Calculated properties

Q: What does HSE06 ΔSCF on r2SCAN geometries give for the complex formed by a missing In atom and a Zr atom occupying an In lattice site (VIn–ZrIn) in bixbyite In₂O₃ (space group Ia3̄, no. 206) (charge -2, on the In site with 6 O at 2.18 Å and the In site with 6 O at 2.13 to 2.23 Å, atom: O with 1 Zr at 2.06 Å and 2 In at 2.07 to 2.11 Å, 2.1 Å from the defect) (remark: such values missed their lab check)?
A: The O 1s BE shift vs. pristine crystal is -1.05 eV.

Task: estimate the harmonic transition-state theory on r2SCAN+rVV10//rev-vdW-DF2 result for AlH₂* → AlH* + H* on Rh(111) (remark: the same calculation in rev-vdW-DF2 missed its lab check on barriers; a bond is so stretched that an adsorbate may be little more than its pieces; the slab's lower magnetic state isn't used).
Answer: log10 of the forward rate constant in s⁻¹ at 200 °C 13.0, log10 of the forward rate constant in s⁻¹ at 300 °C 13.0 and log10 of the forward rate constant in s⁻¹ at 400 °C 13.1